Mn replacing Cr (site 1 of 3) in Cr₃HfTi₂N₆ in P3m1 (1 in 12) was studied in PBEsol+DMFT, where its largest lasting moment of a d shell in the paramagnet equals 4.466 μB and its largest instantaneous moment of a d shell equals 4.529 μB.